Computed values

Q: What does r²SCAN+rVV10 give for 2H-WTe2 [P63/mmc] (-1.5% uniaxial strain along [11-20])?
A: The mean lateral strain ε_lat is 0.293 %.

Task: estimate the r2SCAN result for Cu2ZnGaTe4 [I-4] (-1% uniaxial strain along [100]).
Answer: mean lateral strain ε_lat 0.318 %

Task: estimate the HSE06 result for the potassium strontium tantalum oxide K₂SrTa₂O₇ [I4/mmm] (-3% uniaxial strain along [110]).
Answer: mean lateral strain ε_lat 0.906 %

Q: What does r2SCAN give for 51R-CSi (+1.2% uniaxial strain along [0001])?
A: The mean lateral strain ε_lat is -0.087 %.

Q: What does r²SCAN+D3(BJ) give for NbSe₆Te₂W₃ [P6̄m2] (+0.8% uniaxial strain along [1-100])?
A: The mean lateral strain ε_lat is -0.264 %.

Q: What does r2SCAN give for Pt₂Cu₃Ga₂ intermetallic [R3m] (-1.5% uniaxial strain along [0001])?
A: The mean lateral strain ε_lat is 0.543 %.

Q: What does r2SCAN give for ordered CdS₀.₈Se₀.₂ [I4/m] (-1% uniaxial strain along [001])?
A: The mean lateral strain ε_lat is 0.289 %.

Task: estimate the r2SCAN result for AlB2-type B₂Mo (+1% uniaxial strain along [1-100]).
Answer: mean lateral strain ε_lat -0.293 %

Q: What does r2SCAN give for Ti₃Cu₄ intermetallic [I4/mmm] (-1.6% uniaxial strain along [001])?
A: The mean lateral strain ε_lat is 0.551 %.

Q: What does r2SCAN give for ThCr2Si2-type BaRh2As2 [I4/mmm] (+2% uniaxial strain along [001])?
A: The mean lateral strain ε_lat is -0.528 %.

Task: estimate the HSE06 result for LuOPZn [R3̄m] (+1.2% uniaxial strain along [0001]).
Answer: mean lateral strain ε_lat -0.241 %

Q: What does r2SCAN give for V₆Ru₇ intermetallic [R3̄m] (-1.5% uniaxial strain along [0001])?
A: The mean lateral strain ε_lat is 0.595 %.

Task: estimate the r²SCAN+D3(BJ) result for delta-Sb₂Te (+1.5% uniaxial strain along [11-20]).
Answer: mean lateral strain ε_lat -0.585 %

Q: What does r²SCAN+D3(BJ) give for ordered InAl₀.₅Ga₀.₅Se₃ [R3m] (-1.5% uniaxial strain along [11-20])?
A: The mean lateral strain ε_lat is 0.365 %.

Q: What does r²SCAN+D3(BJ) give for ordered SnS₁.₂₅Se₀.₅Te₀.₂₅ [P3m1] (-0.75% uniaxial strain along [11-20])?
A: The mean lateral strain ε_lat is 0.214 %.

Q: What does r2SCAN give for Mg₃TiRh₄ intermetallic [P4/mmm] (+3.6% uniaxial strain along [001])?
A: The mean lateral strain ε_lat is -1.022 %.

Q: What does r2SCAN give for Sc₃RuIr₂Al₃ intermetallic [P6̄2m] (-3.6% uniaxial strain along [0001])?
A: The mean lateral strain ε_lat is 1.095 %.

Task: estimate the r²SCAN+rVV10 result for ordered W₀.₅Mo₀.₅Se₀.₂₅Te₁.₇₅ [P3m1] (+1% uniaxial strain along [1-100]).
Answer: mean lateral strain ε_lat -0.187 %

Q: What does HSE06 give for the strontium lead molybdenum oxide SrPbMo₂O₈ [I4̄] (+1.6% uniaxial strain along [001])?
A: The mean lateral strain ε_lat is -0.423 %.

Task: estimate the HSE06 result for the cesium zinc phosphide CsZnP [P6̄m2] (-0.8% uniaxial strain along [1-100]).
Answer: mean lateral strain ε_lat 0.150 %

Task: estimate the rev-vdW-DF2 result for Sn2S3Te [P3m1] (-3% uniaxial strain along [1-100]).
Answer: mean lateral strain ε_lat 1.050 %

Q: What does r2SCAN give for C₂GePTi₄ [P6̄m2] (+0.5% uniaxial strain along [11-20])?
A: The mean lateral strain ε_lat is -0.112 %.

Q: What does r2SCAN give for As₃In₇P₂Sb₂ [R3m] (+1% uniaxial strain along [0001])?
A: The mean lateral strain ε_lat is -0.226 %.

Task: estimate the r2SCAN result for MnGa₂Al₆ intermetallic [P6̄2m] (+1% uniaxial strain along [0001]).
Answer: mean lateral strain ε_lat -0.192 %

Task: estimate the r2SCAN result for Ba6SiGeO2 [I-42m] (-3% uniaxial strain along [110]).
Answer: mean lateral strain ε_lat 0.725 %

Q: What does r2SCAN give for WC-type TeZr (+1.2% uniaxial strain along [11-20])?
A: The mean lateral strain ε_lat is -0.346 %.

Q: What does PBEsol give for D019 Fe₃Ge (-1.2% uniaxial strain along [0001])?
A: The mean lateral strain ε_lat is 0.295 %.

Q: What does PBEsol give for CrNi₆Sn intermetallic [P4/mmm] (+1% uniaxial strain along [001])?
A: The mean lateral strain ε_lat is -0.348 %.

Q: What does HSE06 give for ordered Cd₀.₆Hg₀.₄S₀.₆Te₀.₄ [I4̄m2] (+1.2% uniaxial strain along [001])?
A: The mean lateral strain ε_lat is -0.481 %.

Task: estimate the r2SCAN result for ordered TiIn₀.₈Ga₀.₂ [P4/mmm] (+3% uniaxial strain along [110]).
Answer: mean lateral strain ε_lat -0.892 %

Q: What does r2SCAN give for Ti4Mn3Fe [I4/mmm] (-0.8% uniaxial strain along [001])?
A: The mean lateral strain ε_lat is 0.193 %.

Q: What does r²SCAN+rVV10 give for HfPtS3Te [P3m1] (+3% uniaxial strain along [0001])?
A: The mean lateral strain ε_lat is -0.203 %.